- In3Mg2S8V (space group R-3m, no. 166), neutral interstitial vanadium, 28-atom cell: GAM DOS within ~0.4 eV of EF 0.265 states/eV per atom, spin polarization around the Fermi energy 65.73 %, net spin magnetisation per cell 8.199 Bohr magnetons, maximum atom-resolved spin moment 2.452 Bohr magnetons
- IrMn8Nb3 (space group P3m1, no. 156), neutral antisite Nb on the Mn sublattice (Nb(Mn)) (site 1 of 4), 36-atom cell: r²SCAN+rVV10 DOS within ~0.4 eV of EF 1.134 states/eV per atom
- CoIrO6Sr (space group P312, no. 149), neutral interstitial O (O(i)), 27-atom cell: r²SCAN DOS within ~0.4 eV of EF 0.440 states/eV per atom, net spin magnetisation per cell 0.032 Bohr magnetons, maximum atom-resolved spin moment 0.956 Bohr magnetons
- TaW3Mo2 (space group P4/mmm): r²SCAN+SOC DOS within ~0.4 eV of EF 0.408 states/eV per atom
- Al3NiPtRh (space group P4mm, no. 99): HSE DOS within ~0.4 eV of EF 0.257 states/eV per atom
- MoNbSe3Te (space group P-3m1, no. 164): rVV10 DOS within ~0.4 eV of EF 0.479 states/eV per atom
- Au2CoCuSn4 (space group P2/m, no. 10), Pt-for-Cu substitution (Pt(Cu)), 1 in 4: GGA-PBEsol DOS within ~0.4 eV of EF 0.483 states/eV per atom
- In5Pt11 (space group P2/m, no. 10), neutral Pt-site vacancy (V(Pt)) (site 6 of 7), 32-atom cell: GGA-PBEsol DOS within ~0.4 eV of EF 0.440 states/eV per atom
- HfS2SnTe2 (space group P3m1, no. 156), Bi-for-Te substitution (Bi(Te)) (site 4 of 4), 1 in 12: optB88-vdW DOS within ~0.4 eV of EF 0.367 states/eV per atom
- Mo3NbSe4Te4 (space group P3m1, no. 156): HSE DOS within ~0.4 eV of EF 0.257 states/eV per atom
- Sc4C2SbTe (space group P-6m2), neutral Te vacancy, 32-atom cell: GGA-PBEsol DOS within ~0.4 eV of EF 0.423 states/eV per atom
- TiCo (space group Pm-3m), Rh substituting for Co, 1 in 16: r²SCAN DOS within ~0.4 eV of EF 0.657 states/eV per atom, spin polarization around the Fermi energy 61.46 %, net spin magnetisation per cell 13.91 Bohr magnetons, maximum atom-resolved spin moment 1.422 Bohr magnetons
- Ti2GaN (space group P63/mmc): LDA DOS within ~0.4 eV of EF 0.433 states/eV per atom
- Al3Y2Zn (space group Fmmm, no. 69), neutral Y-site vacancy (V(Y)) (next to 8 Al, 2 Y and 4 Zn), 36-atom cell: AM05 DOS within ~0.4 eV of EF 0.507 states/eV per atom
- Al2Co3Ni (space group P4/mmm, no. 123): GGA-PBEsol DOS within ~0.4 eV of EF 0.960 states/eV per atom, spin polarization around the Fermi energy -46.01 %, Voigt–Reuss–Hill shear modulus 97.08 GPa, polycrystalline Young's modulus (Hill) 250.6 GPa, elastic constant C11 250.0 GPa, elastic constant C12 176.2 GPa
- Pd3Te4 (space group I41/amd, no. 141), Pt-for-Pd substitution (Pt(Pd)) (4-fold site), 1 in 12: AM05 DOS within ~0.4 eV of EF 0.561 states/eV per atom
- AuIn2Ni2 (space group P3m1, no. 156): r²SCAN+rVV10 DOS within ~0.4 eV of EF 0.531 states/eV per atom
- Al3Co2Ir (space group P4/mmm, no. 123), In-for-Ir substitution (In(Ir)), 1 in 4: LDA DOS within ~0.4 eV of EF 0.545 states/eV per atom, maximum atom-resolved spin moment 0.000 Bohr magnetons
- Al2NbTi (space group I-4m2, no. 119): BEEF-vdW DOS within ~0.4 eV of EF 0.670 states/eV per atom
- Al12W (space group Im-3, no. 204), Cd-for-Al substitution (Cd(Al)), 1 in 24: HSEsol+SOC DOS within ~0.4 eV of EF 0.300 states/eV per atom
- Al2RhRu2Ta (space group P4mm, no. 99): WC DOS within ~0.4 eV of EF 0.573 states/eV per atom
- MoS8TaV2 (space group Imm2, no. 44): LDA (remark: doubtful: the average over energy may be far from the value at the Fermi level itself, and can even change the other way) DOS within ~0.4 eV of EF 0.555 states/eV per atom
- Sr8ZnBi5 (space group I-4), neutral Bi interstitial, 28-atom cell: r²SCAN (remark: doubtful: a label or description may not fit the structure that was computed) DOS within ~0.4 eV of EF 0.218 states/eV per atom
- Ge2HfTi2 (space group P4/mbm, no. 127): HISS DOS within ~0.4 eV of EF 0.508 states/eV per atom